DFT results

PET-OMat-S (machine-learned potential) predicts that CdGa2S2Se2 (P1) (remark: without LO-TO splitting) has a highest-frequency Γ mode without LO–TO splitting of 323 cm^-1.

HSE06 predicts that stannite Cu₂ZnSiTe₄ (-3% strain applied along the [110] axis) has an atomic volume of 26.6 Å³ per atom.